Simulation summary

Ga₂V₃HfC₂ [P3m1] / DFT-r2SCAN / formation energy: -0.62 eV per atom